Calculated properties

Formula  Space group  Method  NbCu2–NbAg2 mixing energy (P6/mmm endmembers as reference) [meV/atom]
Nb2Cu3Ag  P-6m2  RPA@r2SCAN  29.31